Calculated properties

| Crystal | Symmetry | Method | Result |
|---|---|---|---|
| LaTi2Ir2 | No. 139 | DFT-r2SCAN | magnitude of the Ti quadrupole coupling constant 23.2 MHz; max. NQR freq. (Ti) 4.98 MHz |
| Li3Sr2IrO6 | No. 2 | DFT-r2SCAN | Weiss temperature θW 12 K |
| MnPd6Sb | No. 123 | DFT-r2SCAN | average Bader volume of Mn 11.2 Å^3; average Bader volume of Pd 16.1 Å^3; average Bader volume of Sb 16.6 Å^3 |
| BaHgSn | No. 194 | DFT-r2SCAN | reflectance at 450 nm 40 %; reflectance at 550 nm 44 %; reflectance at 633 nm 54 %; reflectance at 650 nm 54 % |